First-principles data

Calculations on an ultrathin sheet of O₃Sn₂Zn (#59) (1 layer thick) with HISS yield a valence band maximum below the vacuum level of 6.1 eV.
With HSE12s, we obtain for a (110) slab of HgTe₂Zn (#122) (13.4 Å slab) a valence band maximum below the vacuum level of 5.5 eV.